First-principles data

formula  case  method  remark  log10 of the forward rate coefficient in s⁻¹ per surface site at 200 °C, for unit coverages of the reactants  log10 of the forward rate coefficient in s⁻¹ per surface site at 300 °C, for unit coverages of the reactants  log10 of the forward rate coefficient in s⁻¹ per surface site at 400 °C, for unit coverages of the reactants  log10 of the backward rate constant in site⁻¹ s⁻¹ at 300 °C and unit coverages
reaction cod* + O* → cyclo[CCH2CH2CHCHCH2CH2CH]* + OH* on Rh(211)  cod: 1,5-cyclooctadiene  harmonic transition-state theory on rev-vdW-DF2  this method missed its lab check on barriers  2.6  4.4  5.7  1.1